First-principles data

Within r²SCAN, orthorhombic Hf2N2Te (Immm) is found to have a nearest neighbours (Hf–N) of 2.14 Å and a nearest neighbours (Hf–Te) of 2.96 Å.